First-principles data

| Crystal | Space group | Functional | Result | measured |
|---|---|---|---|---|
| PaO(AsO4) | C2/c | DFT (r2SCAN) | calculated Eg (direct) 3.51 eV; calculated Eg^SOC 3.20 eV | - |
| Na3Cr3TiS8 | R-3m | hybrid DFT (HSE06) | calculated Eg (direct) 1.78 eV | - |
| Cs2ReBr5Cl | I4mm | hybrid DFT (HSE06) | calculated Eg (direct) 2.91 eV | - |
| Zn3In2O6 | P1 | hybrid DFT (HSE06) | calculated Eg (direct) 2.43 eV; calculated Eg^SOC 2.39 eV | Zn3In2O6 (lamellar, wurtzite-type ZnO slabs interspersed with InO3 lamella, R-3m): band gap 2.6 eV |